Calculated properties

trigonal Zr2HfN3(10-10) in P-3m1 (8.3 Å thick layer) was studied in PBE (remark: doubtful: it includes the strain energy of another functional's geometry), where its surface energy γ equals 2.55 J/m2.